First-principles data

silica(001) [P4<sub>1</sub>2<sub>1</sub>2] covered by orthorhombic germanium monosulfide (001); r2SCAN+rVV10 with HSE06 band edges; E<sub>v</sub>(film) - E<sub>v</sub>(substrate): 4.10 eV; E<sub>c</sub>(film) - E<sub>c</sub>(substrate): -1.77 eV